the reaction CH3C(O)2CHC(CH3)O* → acac* + O* on Ir(111), acac: acetylacetonate by rev-vdW-DF2 (remark: this method missed its lab check) => activation energy (Ea) relative to the adsorbed reactant state 0.76 eV
bond scission of adsorbed ZnCl₂ that gives ZnCl* and Cl* on rhodium (111) by r2SCAN+rVV10//rev-vdW-DF2 (remark: the same calculation in rev-vdW-DF2 missed its lab check; the slab's lower magnetic state isn't used) => activation energy (Ea) relative to the adsorbed reactant state 0.16 eV, ETS relative to the gas-phase reactant -2.11 eV
the reaction SiClCH3* → SiCH3* + Cl* on Mo(110) by optB88-vdW//rev-vdW-DF2 (remark: the same calculation in rev-vdW-DF2 missed its lab check; the saddle is mainly another motion than the bond's breaking) => activation energy (Ea) relative to the adsorbed reactant state 0.00 eV
the reaction SiHOC(CH3)(CHC(CH3)(O))* → SiOC(CH3)(CHC(CH3)(O))* + H* on Ru(0001) by optB88-vdW//rev-vdW-DF2 (remark: the same calculation in rev-vdW-DF2 missed its lab check) => activation energy (Ea) relative to the adsorbed reactant state 0.25 eV
elementary step CH₃N* + * → CH₂N* + H* on tetragonal MoSi₂(112) with Si termination by optB88-vdW//rev-vdW-DF2 (remark: the same calculation in rev-vdW-DF2 missed its lab check; the surface itself rearranges; the barrier may be too low, as DFT didn't follow the whole path) => activation energy (Ea) relative to the adsorbed reactant state 1.40 eV